According to r2SCAN+rVV10, monoclinic PNH₂F₂ [P2₁/c, no. 14] has a F 2p electron count per atom (filled states) of 5.5 and a band center ε_2p − E_VBM of occupied F states of -5.39 eV. At the r2SCAN meta-GGA level, hexagonal Ba₄Mg₃H₁₄ (barium magnesium hydride) [P-62m, no. 189] shows a Ba 5p electron count per atom (filled states) of 6.0, a band center ε_5p − E_VBM of occupied Ba states of -11.86 eV, a H 1s electron count per atom (filled states) of 1.6 and a band center ε_1s − E_VBM of occupied H states of -1.70 eV.